Calculated properties

harmonic transition-state theory on optB88-vdW//rev-vdW-DF2 predicts that the reaction CH3CH* + O* → CH3C* + OH* on Ru(10-11) (remark: the same calculation in rev-vdW-DF2 missed its lab check on barriers) has a lg(kf/s⁻¹) at 200 °C, site-normalised, unit coverages of 4.2, a lg(kf/s⁻¹) at 300 °C, site-normalised, unit coverages of 5.9, a lg(kf/s⁻¹) at 400 °C, site-normalised, unit coverages of 7.1 and a log₁₀(k_−1/s⁻¹), reverse step, per site with θ = 1 for each reacting adsorbate, T = 300 °C of 2.8.

harmonic transition-state theory on optB88-vdW//rev-vdW-DF2 gives the decomposition of surface-bound CH4 to surface-bound CH3 and H on Mo(321) with 5.4 coadsorbed C atoms per nm² (in-plane cell area 1.11 nm²) (remark: the same calculation in rev-vdW-DF2 missed its lab check on clean surfaces' barriers; the surface itself rearranges; the layer rearranges into a lower form than its reference; the layer has a lower arrangement that the search missed; counts from the reactant's rearranged layer) a base-10 logarithm of the forward reaction rate constant in s⁻¹ at 200 °C of 9.0, a base-10 logarithm of the forward reaction rate constant in s⁻¹ at 300 °C of 9.7, a base-10 logarithm of the forward reaction rate constant in s⁻¹ at 400 °C of 10.1 and a log₁₀(k_−1/s⁻¹), reverse step, per site with θ = 1 for each reacting adsorbate, T = 300 °C of -0.5.